Calculated properties

Calculations on an O atom (bonded to 2 Ga and 1 Zn; 2.77 Å from the defect) at an O vacancy holding one H (charge -1; as H on metal; the missing O was bonded to 3 Ga; nearest metals Ga at 1.5 Å, Ga at 1.5 Å, Ga at 1.8 Å, Ga at 3.3 Å and Ga at 3.5 Å) in amorphous Ga-Zn-O with Ga:Zn = 5:1 with LAK on r2SCAN geometries (remark: such values missed their lab check; a learned potential made the glass; metals trap two of the electrons) yield a C_Q(¹⁷O) of 5.08 MHz. Calculations on a Sr dopant on a Ga site (Sr<sub>Ga</sub>) in monoclinic Ga<sub>2</sub>O<sub>3</sub> (charge +1, spin 1, on the Ga site with 6 O at a mean 2.00 Å, about Cs symmetry, nucleus: Ga with 6 O at 1.92 to 2.07 Å, 3.24 Å from the atom with the most spin, mean of 2 alike) with DD-PBE0 on HSE06 geometries (remark: a lower, rearranged state exists; the isotropic part lacks core polarization) yield an isotropic hyperfine parameter a(⁶⁹Ga) of -15.3 MHz and a ⁶⁹Ga anisotropic hyperfine parameter b (A∥ = a + 2b) of 0.21 MHz. With rev-vdW-DF2, we obtain for SiH<sub>3</sub> adsorbed on (111)-oriented, Ni/Si-terminated NiSi after prior adsorption of 6.9 Cl atoms per nm² (1.16 nm² cell) (remark: this method missed its lab check on clean surfaces) a formation energy referenced to gas-phase SiH<sub>4</sub> and H<sub>2</sub> of -0.46 eV and a coverage-induced change in adsorption energy from the clean surface (positive if weaker) of 0.41 eV. Calculations on an F atom (bonded to C; one of 6 alike) of intact adsorbed hexafluoroacetylacetone (enol) on bare, unpassivated (10-10) GaN (coverage 1.01 per nm²) with r2SCAN on r2SCAN+rVV10 geometries (remark: at best metastable, as a reacted form is lower) yield a Bader atomic charge q(F) in the electronic ground state of -0.66 e, a Bader charge of F with the core hole (hole charge included) of 0.07 e, an adsorbate's uptake of Bader electrons in response to core ionisation (overstates the charge transfer) of 0.20 and a CLS_max − CLS_min for F 1s over like atoms (initial state) of 0.57 eV. Calculations on a C atom (in CH3AlCl2; bonded to 3 H and Al, and to Ti of the surface) of reacted AlMeCl2 (inserted into a surface bond) on clean C54-TiSi<sub>2</sub>(001) slab (coverage 0.64 per nm²) with r2SCAN ΔSCF on r2SCAN+rVV10 geometries (remark: not checked against measurements; the thin slab distorts; the surface is metastable, as it has a lower form; other products may be lower) yield a core-level C 1s binding-energy shift (relative to C bonded to 3 H and Al in gaseous AlMeCl2, after adding the adsorbate-free surface's work function) of -2.57 eV, an initial-state part of the C 1s shift (relative to C bonded to 3 H and Al in gaseous AlMeCl2, after adding the adsorbate-free surface's work function) of 0.18 eV and a final-state (screening) part of the C 1s shift (relative to C bonded to 3 H and Al in gaseous AlMeCl2, after adding the adsorbate-free surface's work function) of -2.75 eV. Calculations on the thermal ALD recipe for CoSi<sub>2</sub> on CoSi<sub>2</sub>(110) (Co/Si termination, pulse 1: CpCo(CO)2, pulse 2: SiH<sub>4</sub>, pulse 3: H<sub>2</sub>) (doses: 10 Pa for 2 s then 100 Pa for 10 s then 100 Pa for 10 s, with 5 s purges) with a mean-field microkinetic model on RPBE//rev-vdW-DF2 (worse than guessing on published processes) (remark: this model missed its lab check; the precursor already loosens a ligand as it lands; the model has no sink for the precursor's carbon, so any that stays limits growth; no growth of CoSi2, with solid SiC favoured; that may be false, as this functional puts deposition too far uphill) yield a net per-cycle Co growth at 200 °C of 0.00 atoms/nm², a net per-cycle Si growth at 200 °C of 0.00 atoms/nm², a net per-cycle Co growth at 300 °C of 0.041 atoms/nm² and a net per-cycle Si growth at 300 °C of 0.081 atoms/nm². With rev-vdW-DF2, we obtain for decomposition of adsorbed Rh(CH<sub>2</sub>CHCH<sub>2</sub>)(CO) to adsorbed Rh(CH<sub>2</sub>CHCH<sub>2</sub>) and adsorbed CO on the Rh(100) surface (remark: this method puts whole depositions too far uphill) a ΔE<sub>r</sub> (each adsorbed species calculated separately) of -0.01 eV. With harmonic transition-state theory on rev-vdW-DF2, we obtain for the reaction Al(C2H5)* → Al* + C2H5* on Al/Cu-terminated η2-CuAl(001) (axes b < c < a) (remark: this method missed its lab check on barriers) a log10 of the forward rate coefficient in s⁻¹ at 200 °C of 8.7, a log10 of the forward rate coefficient in s⁻¹ at 300 °C of 9.3, a log10 of the forward rate coefficient in s⁻¹ at 400 °C of 9.7 and a log10 of the reverse rate constant in s⁻¹ at 300 °C, per site at unit coverages of 7.8. Calculations on an ordered monolayer of the thiol C6H6S (R-SH → RS* + ½ H2, R = phenyl) on unmodified titanium (0001) (3.37 molecules per nm², 1 per cell) with BEEF-vdW on rev-vdW-DF2 geometries (remark: not checked against measurements; r2SCAN+rVV10's magnetism here may be an artefact) yield a work function of the bare surface of 4.53 eV. With DD-PBE0 on HSE06 geometries, we obtain for the complex formed by a F dopant on a C site and a P dopant on a C site (F<sub>C</sub>–P<sub>C</sub>) in 4H-SiC (4H polytype, charge +1, spin 1/2, on the quasi-cubic site of C and the quasi-cubic site of C, about C1 symmetry, nucleus: Si with 2 C at 1.86 to 1.89 Å, 1 P at 2.24 Å and 1 Si at 2.48 Å, 3.19 Å from the atom with the most spin) (remark: rough, as it's sensitive to the k-mesh; the isotropic part lacks core polarization) an isotropic hyperfine interaction with the ²⁹Si nucleus of -4.74 MHz and a b(²⁹Si) (A∥ = a + 2b) of -6.36 MHz. With DD-PBE0 on HSE06 geometries, we obtain for the complex formed by an Al dopant on a Si site and a F dopant on an O site (Al<sub>Si</sub>–F<sub>O</sub>) in zircon-type HfSiO<sub>4</sub> (charge -1, spin 1/2, about Cs symmetry, nucleus: O with 1 Si at 1.60 Å and 2 Hf at 2.14 to 2.18 Å, 2.14 Å from the atom with the most spin) (remark: this charge is never the stable one; the sign means little, as η is near 1) a C<sub>Q</sub>(¹⁷O) of 2.85 MHz. Calculations on Sr-substituted polar orthorhombic Hf<sub>0.5</sub>Zr<sub>0.5</sub>O<sub>2</sub> with Sr on 3.12% of cation sites and 1.56% of the O sites vacant to compensate it ((001) film at +2% biaxial strain, one quasi-random Zr16Hf15SrO63 cell, uniform polarization reversal with the polar and spacer layers swapping roles) with HSE06 on r2SCAN+rVV10 geometries (remark: not checked against measurements; the path passes a structure below both polar states; may be too low, as this method's own top may lie elsewhere) yield a ferroelectric switching barrier of 10.3 meV per formula unit. With r2SCAN+rVV10, we obtain for the etch step *NH + HI(g) → I (on 1 Al) + *NH-H (HI splitting its H-I bond) on AlN(10-10) with each surface Al terminated by one F and each surface N by one H (0.93 nm² cell) a final-state length of the newly formed N–H bond of 1.03 Å. With DFT-r2SCAN, we obtain for the complex formed by an Al dopant on a Mg site and a Na dopant on a Mg site (Al<sub>Mg</sub>–Na<sub>Mg</sub>) in MgO (in its lowest form at each charge) (remark: not checked against measurements) a lowest principal value of the force dipole tensor at defect charge q = 0 (positive when it dilates the crystal) of -0.7 eV, an intermediate eigenvalue of the elastic dipole tensor in charge state 0 (positive for lattice expansion) of 0.8 eV and a maximum eigenvalue of the elastic dipole tensor P<sub>ij</sub> for q = 0 (positive = expansive) of 1.5 eV. With HSE06 on r2SCAN geometries, we obtain for a Ga atom (bonded to 4 O; 3.05 Å from the defect) at interstitial H (charge -1; as H on metal; nearest metals In at 1.8 Å, In at 1.9 Å, Ga at 2.6 Å, Ga at 3.0 Å and Ga at 3.1 Å) in amorphous In-Ga-O with In:Ga = 1:2 (remark: such values missed their lab check; a learned potential made the glass; usually not the lowest form at this charge; includes a lasting rearrangement of the glass; the sign means little, as η is near 1) a quadrupole interaction constant C_Q of the ⁷¹Ga nucleus of 12.0 MHz. With HSE06 on r2SCAN geometries, we obtain for a Ga atom (bonded to 4 O; 3.93 Å from the defect) at an O vacancy holding one H (charge -1; as H on metal; the missing O was bonded to 4 Zn; nearest metals Zn at 1.6 Å, Zn at 1.7 Å, Zn at 1.7 Å, Zn at 2.2 Å and Zn at 3.5 Å) in amorphous Ga-Zn oxide (Ga:Zn = 1:5) (remark: such values missed their lab check; a learned potential made the glass; metals trap two of the electrons, and in HSE06 such forms are almost never as stable as charge +1) a quadrupole interaction constant C_Q of the ⁷¹Ga nucleus of 25.5 MHz.